{"formula": "PbSeS", "sg": "P21212", "case": "2 + 2 superlattice", "xc": "HLE16", "optical transition energy (median) [eV]": 4.474}
{"formula": "ordered YAgSi0.5Ge0.5", "sg": "P-3m1", "case": "superlattice with a 2 + 2 repeat", "xc": "PBEsol", "E_form [eV/atom]": -0.63}
{"formula": "ordered FrZn0.5Cd0.5As", "sg": "P-6m2", "case": "superlattice with a 1 + 1 repeat", "xc": "PET-MAD-S 1.6 (machine-learned potential)", "cell volume per atom [Å³/atom]": 34.4}
{"formula": "TiRh2Si", "sg": "I4/mmm", "xc": "PBEsol+DMFT", "largest persistent d-electron local moment in the paramagnet [Bohr magnetons]": 0.081, "maximum short-time (τ = 0) d-shell moment [Bohr magnetons]": 1.532, "quasiparticle mass enhancement": 1.115}
{"formula": "AuAlS2", "sg": "P3m1", "xc": "r2SCAN", "direction-averaged hole mass m_h (harmonic mean) [m_0]": 0.571}
{"formula": "TaTiIr10", "sg": "Pmmm", "case": "superlattice with a 1 + 1 repeat", "xc": "vdW-DF", "mean density of states in a window of roughly ±0.4 eV centred on E_F [states/eV per atom]": 0.766}
{"formula": "SrLiP", "sg": "P-6m2", "xc": "HSE06", "theoretical bandgap energy [eV]": 1.44}
{"formula": "ordered Pd2Al1.5Ga1.5", "sg": "P2/c", "case": "superlattice with a 2 + 2 repeat", "xc": "PBEsol", "E_form [eV/atom]": -0.67}
{"formula": "MgHfZr", "sg": "P2/m", "case": "superlattice with a 1 + 1 repeat", "xc": "HSE03", "theoretical bandgap energy [eV]": 0.00}
{"formula": "WFe3", "sg": "Cmcm", "xc": "TM", "mean density of states in a window of roughly ±0.4 eV centred on E_F [states/eV per atom]": 0.767, "spin polarisation near the Fermi level [%]": 15.95, "largest atomic spin magnetic moment [Bohr magnetons]": 2.571}
{"formula": "ordered CuSi0.5Ge0.5AsS", "sg": "R3m", "case": "superlattice with a 1 + 1 repeat", "xc": "MACE-MPA-0 (machine-learned potential)", "B_0 [GPa]": 64}
{"formula": "Co2AlSi2", "sg": "P-3m1", "xc": "HSE06", "mean density of states in a window of roughly ±0.4 eV centred on E_F [states/eV per atom]": 0.232}
{"formula": "Cr2Ru3Rh3Zn4", "sg": "Pmmm", "case": "superlattice with a 1 + 1 repeat", "xc": "SCAN+rVV10", "remark": "doubtful: it includes the strain energy of another functional's geometry", "E_form [eV/atom]": -0.11}
{"formula": "MoSi2-type Ti2Zn", "xc": "PET-MAD-S 1.6 (machine-learned potential)", "E_form [eV/atom]": -0.19}
{"formula": "Fe2CoNi2Ir7", "sg": "Cmmm", "case": "superlattice with a 1 + 1 repeat", "xc": "PBEsol+DMFT", "largest persistent d-electron local moment in the paramagnet [Bohr magnetons]": 1.411, "maximum short-time (τ = 0) d-shell moment [Bohr magnetons]": 2.241, "quasiparticle mass enhancement": 1.886}
{"formula": "CoIr2Si2", "sg": "P-3m1", "xc": "PBEsol", "mean density of states in a window of roughly ±0.4 eV centred on E_F [states/eV per atom]": 0.314, "G_H [GPa]": 113.8, "Hill-averaged Young's modulus [GPa]": 295.8, "c11 [GPa]": 383.0, "c12 [GPa]": 187.2, "c13 [GPa]": 160.9}
{"formula": "CoIrAl2", "sg": "P4/mmm", "case": "superlattice with a 1 + 1 repeat", "xc": "PBEsol+DMFT", "largest persistent d-electron local moment in the paramagnet [Bohr magnetons]": 0.217, "maximum short-time (τ = 0) d-shell moment [Bohr magnetons]": 1.335, "quasiparticle mass enhancement": 1.443}
{"formula": "ordered Zn0.5Cd0.5As2", "sg": "F222", "case": "superlattice with a 1 + 1 repeat", "xc": "PBEsol", "E_form [eV/atom]": -0.05}
{"formula": "GdZr2Pd2", "sg": "I4/mmm", "xc": "PET-OMat-S (machine-learned potential)", "c44 [GPa]": 26.40, "max. Γ phonon freq. (computed cell) [cm-1]": 208.8, "Poisson's ratio (Voigt–Reuss–Hill average)": 0.352, "aggregate compressional wave velocity V_P [km s⁻¹]": 4.201, "transverse wave speed c_T in a polycrystalline solid [km s⁻¹]": 2.005, "Debye temperature from elastic wave velocities [K]": 235.9}
{"formula": "LiYbAg2SbP", "sg": "P-3m1", "case": "2 + 2 superlattice", "xc": "PBEsol", "cell volume per atom [Å³/atom]": 19.0}
{"formula": "LaCmCl6", "sg": "P-6", "xc": "PBEsol", "net magnetic moment μ [μ_B/atom]": 0.88}
{"formula": "NdPt2Si2", "sg": "I4/mmm", "xc": "PBEsol", "cell volume per atom [Å³/atom]": 17.2}
{"formula": "ordered GaSb0.5As0.5", "sg": "P3m1", "case": "superlattice with a 2 + 2 repeat", "xc": "r2SCAN", "density ρ [g/cm³]": 5.409, "mean nearest-neighbour distance [angstrom]": 2.523, "lattice constant a [angstrom]": 4.165, "unit-cell parameter c [angstrom]": 13.74, "average distance between As and its 4 nearest neighbours [angstrom]": 2.510, "average distance between Sb and its 4 nearest neighbours [angstrom]": 2.611}
{"formula": "SrCo2Ga", "sg": "Pmmn", "xc": "r2SCAN", "cell volume per atom [Å³/atom]": 20.3}